DFT results

According to r²SCAN+U, TlNiTeO6 (P42nm) has an electrons per atom (filled shells, Tl 6s) of 0.7, a band centre from the valence band top (filled shells, Tl 6s) of -5.82 eV, an electrons per atom (filled shells, Tl 6p) of 0.7, a band centre from the valence band top (filled shells, Tl 6p) of -3.71 eV, an electrons per atom (filled shells, Ni 3d) of 8.1 and a band centre from the valence band top (filled shells, Ni 3d) of -3.04 eV. At the DFT (r2SCAN) level, Sr2AuN (R3m) shows an electrons per atom (filled shells, Au 5d) of 9.9, a band centre from the valence band top (filled shells, Au 5d) of -3.38 eV, an electrons per atom (filled shells, N 2p) of 4.8 and a band centre from the valence band top (filled shells, N 2p) of -0.32 eV.